First-principles data

Within rev-vdW-DF2, H2O adsorbed on Si-terminated NbSi2(10-12) is found to have a ZPE change on adsorption of 0.07 eV, a q_Bader(ads) of -0.02 e, a work function change upon adsorption at one adsorbate per 1.53 nm² of -0.38 eV and a highest adsorbate normal-mode frequency (harmonic approximation) of 3640 cm^-1. Within r²SCAN, an O atom (neighbours Ga at 1.82 Å (which has 4 O), Ga at 1.86 Å (4 O), In at 2.16 Å (4 O); 2.82 Å from the defect) at interstitial H (charge -1; as H on metal; nearest metals In at 1.7 Å, Ga at 2.5 Å, Ga at 2.6 Å, Zn at 3.2 Å and Ga at 3.3 Å) in a-In–Ga–Zn–O with cation ratio In:Ga:Zn = 2:2:1 (remark: not checked against measurements; a learned potential made the glass; usually not the lowest form at this charge; includes a lasting rearrangement of the glass; without the cell's charged background, about 0.2 eV higher per unit of positive charge; with the core hole its sign may differ) is found to have an O 1s binding energy shift in the initial-state approximation, relative to the O mean in the pristine film of -0.18 eV and an initial-state oxygen 1s core-electron binding energy minus that of the same atom without the defect of -0.41 eV. Within r²SCAN + T-matrix and Boltzmann transport, Sn substituting for C in 4H-carborundum (4H, hexagonal carbon site, +2 charge state, electron-phonon scattering neglected, isotropic average) (remark: this method missed its lab check on dopants that give free carriers; the defect's scattering is probably a little low; rough, as its electronic state depends on the k-points) is found to have a defect concentration nd that lowers κL by 10% at 300 K of 9.7e+17 per cm³ and a defect concentration nd that lowers κL by 50% at 300 K of 1.8e+19 per cm³. Ga(NMe2)3 adsorbed on α-cristobalite SiO2(101) with 4.9 single silanols per nm² (molecular adsorption, coverage 0.61 nm⁻²) was studied in RPBE-D3//r²SCAN+rVV10 (remark: the same calculation in r2SCAN+rVV10 missed its lab check; counts from the monomer, though the vapour can be largely dimers; at best metastable, as a reacted form is lower in r2SCAN+rVV10), where its energy of adsorption, negative when adsorption is favorable equals -1.17 eV. Within harmonic transition-state theory on RPBE//rev-vdW-DF2, the reaction Ti(N(CH3)2)2Cl2* + H* → Ti(N(CH3)2)Cl2* + HN(CH3)2* on Si-terminated C54-TiSi2(111) is found to have a log10 of the site-normalized forward rate constant in s⁻¹ at unit coverages, 200 °C of 2.1, a log10 of the site-normalized forward rate constant in s⁻¹ at unit coverages, 300 °C of 4.2, a log10 of the site-normalized forward rate constant in s⁻¹ at unit coverages, 400 °C of 5.7 and a log10 of the reverse reaction rate per site in s⁻¹ at unit coverages and 300 °C of 0.5. SiHF adsorbed on Si-terminated Mo5Si3(110) was studied in RPBE//rev-vdW-DF2 (remark: the same calculation in rev-vdW-DF2 missed its lab check), where its formation energy w.r.t. HF(g) + SiH4(g) + H2(g) equals -1.46 eV. SiO adsorbed on the Si-terminated CoSi2(111) surface was studied in detailed balance with unit sticking on optB88-vdW//rev-vdW-DF2 (remark: the same calculation in rev-vdW-DF2 missed its lab check on binding energies), where its base-10 logarithm of the desorption rate constant in s⁻¹ at 200 °C equals -7.8, its base-10 logarithm of the desorption rate constant in s⁻¹ at 300 °C equals -3.6 and its base-10 logarithm of the desorption rate constant in s⁻¹ at 400 °C equals -0.6. Within rev-vdW-DF2, CHC* dissociation into CH* and C* on Ru(0001) with 5.9 preadsorbed I atoms per nm² (1.02 nm² surface supercell) (remark: not checked against measurements) is found to have a surface reaction energy ΔE, each adsorbate in its own cell of -0.31 eV. Within PBEsol on r²SCAN+rVV10 geometries, anatase TiO2 with 1 In for Ti and 1 interstitial H in 8 formula units (lowest arrangement found, stress-free, space group Cm, the ideal anatase cell's axes a ≤ b) (remark: this method missed its lab check) is found to have an electronic contribution to the permittivity along a of 6.55, a high-frequency dielectric constant along b of 5.90 and a high-frequency relative permittivity parallel to the c axis of 5.82. Within r²SCAN+rVV10//rev-vdW-DF2, the reaction SiCl* + H* → HCl* + Si* on Si-terminated tetragonal MoSi2(112) precovered with 14.5 O per nm² (1.24 nm² surface supercell) (remark: the same calculation in rev-vdW-DF2 missed its lab check on clean surfaces' barriers; the surface itself rearranges; the layer rearranges into a higher form than its reference, and a lower one may exist; the layer has a lower arrangement that the search missed; the barrier may be too high, as the path starts above the reactants' lowest state; may include a further rebuilding of the surface) is found to have an activation barrier from reactants adsorbed at infinite separation of 3.25 eV and a reverse barrier referenced to the products adsorbed separately of 0.68 eV. P on Al's site in Al [Fm-3m] (108-site supercell) was studied in r²SCAN (remark: so small an offset may be numerical), where its off-center displacement of P equals 0.04 Å. Within rev-vdW-DF2, the Mo(110) surface reaction step MoOF4(s) + BH2(s) → MoOF3(s) + BH2F(s), with (s) denoting an adsorbed surface species is found to have a dTS(Mo-F), breaking bond of 2.31 Å, a fluorine-boron distance in the activated complex (bond being formed) of 2.03 Å, a modulus of the imaginary harmonic frequency of the transition structure on a rigid slab of 279 cm^-1, a net atomic Bader charges summed over the adsorbate in the transition state of -1.97 e and a zero-point energy contribution to the forward activation barrier of 0.01 eV.